Calculated properties

Within PET-OMat-S (machine-learned potential), Y4Hf3ZrP4 in C2/m (remark: without LO-TO splitting) is found to have a top zone-centre optical mode of 271 cm-1.